{"formula": "hexagonal Rb3Ru2Br9", "sg": "No. 194", "xc": "r2SCAN+rVV10", "principal EFG component Vzz at the Ru site [×10²¹ V/m²]": 16.6, "asymmetry parameter of the electric field gradient at Ru": 0.00, "abs(CQ) for Ru [MHz]": 185, "frequency of the uppermost Ru NQR line [MHz]": 55.5}
{"formula": "tetragonal Hf3Ru2", "sg": "No. 123", "xc": "r2SCAN", "volume-normalized absorption cross section of a small nanosphere in water (400–700 nm) [μm²/μm³]": 12, "volume-normalized absorption cross section of a small nanosphere in water (700–1350 nm) [μm²/μm³]": 5.0}
{"formula": "tetragonal Mo2Ga", "sg": "No. 139", "xc": "r2SCAN", "Bader volume averaged over Mo sites [Å^3]": 15.8, "Bader volume averaged over Ga sites [Å^3]": 14.2}
{"formula": "hexagonal BaAs", "sg": "No. 189", "xc": "r2SCAN+rVV10", "incompressibility [GPa]": 38}